Simulation summary

- bare amorphous Al2O3, surface Al atom (bonded to 3 O, and to C of the adsorbate; 0.1 Å below the adsorbate-free surface's top heavy atom) beside reacted InMe3 (split into C2H6In (on O) and CH3 (on Al)), coverage 0.90 per nm²: r2SCAN ΔSCF on r2SCAN+rVV10 geometries (remark: its lab check passed, but had no case like this; one small patch, and a learned potential made the glass; its calibration, in a metal, may not carry over; other products may be lower) BE(Al 2p3/2) relative to E_vac of the surface prior to adsorption (single-line experimental calibration) 79.08 eV
- bare Al(111), surface Al atom (bonded to H and 6 Al; 0.3 Å above the adsorbate-free surface's top heavy atom) beside the adsorbed product of the step SiH3* → SiH2* + H* (earlier: SiH4 dissociates at its bond to H), coverage 0.91 per nm²: r2SCAN ΔSCF on r2SCAN+rVV10 geometries (remark: its lab check passed, but had no case like this; the product may have lower forms) binding energy of the Al 2p3/2 photoemission line (zero at the Fermi level, calibrated using one measured line) 72.46 eV, ΔBE(Al 2p3/2) vs. the substrate peak -0.19 eV, initial-state part of BE(Al 2p3/2) − BE(substrate Al 2p3/2) -0.28 eV, final-state relaxation term in BE(Al 2p3/2) − BE(substrate Al 2p3/2) 0.09 eV
- AlN(10-10), with one OH on each top Al and one H on each top N, Al atom (bonded to 3 C, and to O of the surface) of intact adsorbed AlMe3, coverage 1.08 per nm²: HSE06 ΔSCF on r2SCAN+rVV10 geometries (remark: its lab check passed, but had no case like this; the surface is metastable, as it has a lower form; its calibration, in a metal, may not carry over) BE(Al 2p3/2) relative to E_vac of the surface prior to adsorption (single-line experimental calibration) 76.84 eV
- (10-10)-oriented β-Si3N4 with surface concentrations of 4.5 × 10¹⁴ NH2/cm² and 4.5 × 10¹⁴ NH/cm², Al atom (bonded to 3 Cl, and to 2 N of the surface) of intact adsorbed AlCl3, coverage 0.76 × 10¹⁴ cm⁻²: PBEsol ΔSCF on r2SCAN+rVV10 geometries (remark: its lab check passed, but had no case like this; its calibration, in a metal, may not carry over) BE(Al 2p3/2) relative to E_vac of the surface prior to adsorption (single-line experimental calibration) 78.54 eV